Calculated properties

rutile tin dioxide, chromium atom occupying a tin lattice site (CrSn), charge +2, spin 1, about C2v symmetry, nucleus: Sn with 6 O at 2.05 to 2.16 Å, 3.73 Å from the atom with the most spin, mean of 4 alike
functional: r2SCAN on HSE06 geometries
remark: the isotropic part lacks core polarization
isotropic component of the tin-119 hyperfine tensor: -28.9 MHz
A_dip(¹¹⁹Sn) (A∥ = A_iso + 2A_dip): -1.48 MHz